Simulation summary

compound  case  functional  remark  quadrupole coupling C_Q of ¹⁷O [MHz]  field-gradient asymmetry η
a-InGaZnO₄  O atom (bonded to 2 In and 1 Zn; 3.76 Å from the defect) at an O vacancy (charge +2; the missing O was bonded to 1 In, 1 Ga and 1 Zn; nearest metals Zn at 2.3 Å, In at 2.6 Å, Ga at 2.7 Å, Zn at 3.2 Å and In at 3.4 Å)  DFT (r2SCAN)  such values missed their lab check; a learned potential made the glass  5.45  0.31